Computed values

TlGaGeSiO6 (I41/a) by HSE => computed band-gap energy 5.5 eV
Ag2NiTeO6 (R3) by r2SCANh => computed band-gap energy 1.9 eV
wurtzite magnesium telluride (P63mc) by DD-r2SCANH with spin-orbit coupling => computed band-gap energy 3.9 eV; vs measured: band gap 3.49 eV (β, wurtzite, direct)
ordered Hg0.4Zn0.6S (C2) by r2SCANh => computed band-gap energy 1.9 eV
θ-aluminum oxide (C2/m) by HSE => computed band-gap energy 6.6 eV; vs measured: band gap 7.4 eV (θ)
wurtsalt ZnZrN2 (P3m1) by r2SCANh => computed band-gap energy 3.2 eV
Na2In3ZrTe6 (R-3m) by r2SCAN+rVV10 => computed band-gap energy 0.0 eV
Ca4ZnSi7 (P3m1) by r²SCAN => computed band-gap energy 0.0 eV
ordered Bi3Sb1.5As0.5 (R3m) by HSE06+D3 => computed band-gap energy 0.0 eV
KHgSbTe3 (P21/c) by DD-r2SCANH with spin-orbit coupling => computed band-gap energy 1.7 eV
cadmium metavanadate (Cmce) by r2SCAN+D4 => computed band-gap energy 3.0 eV
corundum-type indium(III) sulfide by DD-r2SCANH with spin-orbit coupling => computed band-gap energy 1.8 eV; vs measured: In2S3 (β, I41/amd): band gap 2.0 eV (direct)
Bi2SF4 (R3m) by HSE => computed band-gap energy 3.3 eV
lithium beryllium silicate (P21/c) by HSE => computed band-gap energy 7.7 eV
Ga2GeB2O8 (P21/c) by HSE => computed band-gap energy 5.9 eV
BaPb3Dy2Ta2O12 (P21) by HSE (remark: 4f levels left out) => computed band-gap energy 4.5 eV